{"formula": "ordered AlP0.75As0.25 (010) surface", "sg": "Cm", "case": "film 3.9 angstroms in thickness", "xc": "PBE", "EA [eV]": 3.74}